Simulation summary

## Ti2Al3Ag3 (Pm, No. 6)
r2SCAN results
remark: doubtful: the cells may differ in a second way, such as a distortion that only some of them made, so their differences needn't come from the stated change
mean nearest-neighbour (NN) spacing: 2.694 Å
avg. distance from Ag to its 12 NNs: 2.886 Å
avg. distance from Al to its 12 NNs: 2.885 Å

## NiAs-type MgSe, +3% biaxial strain in the (0001) plane, other dimensions held
r2SCAN results
mean nearest-neighbour (NN) spacing: 2.789 Å
shortest Mg–neighbor distance in the first coordination shell: 2.789 Å
maximum distance from Mg to its first-shell neighbors: 2.789 Å

## WO3 (Pm-3m), +2.25% shear strain between [001] and [110]
HSE06 results
mean nearest-neighbour (NN) spacing: 1.891 Å
shortest O–neighbor distance in the first coordination shell: 1.891 Å
maximum distance from O to its first-shell neighbors: 1.891 Å

## Mo4Se3 (R-3m, No. 166), on the lattice of Bi4Se3
r2SCAN+rVV10 results
mean nearest-neighbour (NN) spacing: 2.689 Å
d_avg (Mo site to first-shell neighbours): 2.715 Å

## In5SnSb3Te (P1, No. 1), -3.6% uniaxial strain along [010], other dimensions held
r2SCAN results
mean nearest-neighbour (NN) spacing: 2.785 Å
shortest Sb–neighbor distance in the first coordination shell: 2.787 Å
maximum distance from Sb to its first-shell neighbors: 2.822 Å

## ScSbSe (P4/nmm, No. 129), +4.5% uniaxial strain along [001], other dimensions held
r2SCAN results
mean nearest-neighbour (NN) spacing: 2.812 Å
shortest Sb–neighbor distance in the first coordination shell: 2.988 Å
maximum distance from Sb to its first-shell neighbors: 3.179 Å

## CaMg2Se3 (Immm, No. 71), on the lattice of CaMg2S3
PBEsol results
mean nearest-neighbour (NN) spacing: 2.614 Å
⟨dNN⟩ (Se site, 6-fold coordination): 2.674 Å

## Lu4N2S2Se (C2/m, No. 12), on the lattice of Y4N2S2Se
HSE06 results
mean nearest-neighbour (NN) spacing: 2.354 Å
d_avg (Lu site to first-shell neighbours): 2.232 Å

## YScAl2N4 (R3m), -2.4% biaxial strain in the (10-10) plane, other dimensions held
r2SCAN results
mean nearest-neighbour (NN) spacing: 2.125 Å
shortest Al–neighbor distance in the first coordination shell: 2.060 Å
maximum distance from Al to its first-shell neighbors: 2.136 Å

## CdPb2Se3 (P-3m1, No. 164), on the lattice of MgPb2Se3
r2SCAN results
mean nearest-neighbour (NN) spacing: 2.947 Å
⟨dNN⟩ (Cd site, 6-fold coordination): 2.858 Å

## ordered In0.4Ga0.6As0.6Sb0.4 (R3m, No. 160), on the lattice of In2Ga3P3Sb2
r2SCAN results
mean nearest-neighbour (NN) spacing: 2.508 Å
⟨dNN⟩ (As site, 4-fold coordination): 2.513 Å

## Fr5CuO2Se (P4/mmm, No. 123), on the lattice of Fr5CuO2Po
r2SCAN results
mean nearest-neighbour (NN) spacing: 2.769 Å
⟨dNN⟩ (Se site, 12-fold coordination): 4.132 Å

## MgO (P3m1, No. 156), +3.6% shear strain between [1-100] and [11-20]
r2SCAN results
mean nearest-neighbour (NN) spacing: 1.970 Å
shortest O–neighbor distance in the first coordination shell: 1.968 Å
maximum distance from O to its first-shell neighbors: 1.995 Å

## ordered Sc0.5In0.25Al0.25N (P4mm, No. 99), +2.25% biaxial strain in the (001) plane, other dimensions held
HSE06 results
mean nearest-neighbour (NN) spacing: 2.127 Å
shortest In–neighbor distance in the first coordination shell: 2.175 Å
maximum distance from In to its first-shell neighbors: 2.314 Å

## Ti2NbSi2 (P4/mbm, No. 127), +3% uniaxial strain along [110], other dimensions held
r2SCAN results
mean nearest-neighbour (NN) spacing: 2.533 Å
shortest Nb–neighbor distance in the first coordination shell: 2.664 Å
maximum distance from Nb to its first-shell neighbors: 2.708 Å

## CsScGeBr6 (P312, No. 149), +4.5% shear strain between [11-20] and [0001]
r2SCAN results
mean nearest-neighbour (NN) spacing: 2.777 Å
shortest Br–neighbor distance in the first coordination shell: 2.657 Å
maximum distance from Br to its first-shell neighbors: 2.801 Å

## HfNiPtPd (Pmmm, No. 47), on the lattice of HfRhPtPd
r2SCAN results
mean nearest-neighbour (NN) spacing: 2.781 Å
⟨dNN⟩ (Ni site, 12-fold coordination): 2.804 Å

## Sr2GeO4 (I4/mmm), +2% biaxial strain in the (001) plane, other dimensions held
r2SCAN results
mean nearest-neighbour (NN) spacing: 2.088 Å
shortest Ge–neighbor distance in the first coordination shell: 1.887 Å
maximum distance from Ge to its first-shell neighbors: 1.956 Å

## Ti2Ru3Sn (P-3m1, No. 164), on the lattice of Sc2Ru3Sn
r2SCAN results
mean nearest-neighbour (NN) spacing: 2.661 Å
⟨dNN⟩ (Ti site, 8-fold coordination): 2.752 Å

## WAl (Pmma, No. 51), on the lattice of WIr
r2SCAN results
mean nearest-neighbour (NN) spacing: 2.665 Å
⟨dNN⟩ (Al site, 12-fold coordination): 2.763 Å

## VPt5 (Cmmm, No. 65), on the lattice of TiPt5
r2SCAN results
mean nearest-neighbour (NN) spacing: 2.718 Å
⟨dNN⟩ (V site, 12-fold coordination): 2.749 Å

## Hf4S5Te3 (Pm), +1.6% uniaxial strain along [100], other dimensions held
r2SCAN+D3(BJ) results
mean nearest-neighbour (NN) spacing: 2.625 Å
shortest Te–neighbor distance in the first coordination shell: 2.882 Å
maximum distance from Te to its first-shell neighbors: 2.909 Å

## ordered Cd0.5Zn0.5Se (P-4m2, No. 115), +2% biaxial strain in the (001) plane, other dimensions held
r2SCAN results
mean nearest-neighbour (NN) spacing: 2.550 Å
shortest Se–neighbor distance in the first coordination shell: 2.509 Å
maximum distance from Se to its first-shell neighbors: 2.673 Å

## BaZnO2 (Cmcm, No. 63), +3% biaxial strain in the (010) plane, other dimensions held
r2SCAN results
mean nearest-neighbour (NN) spacing: 2.209 Å
shortest O–neighbor distance in the first coordination shell: 1.995 Å
maximum distance from O to its first-shell neighbors: 2.048 Å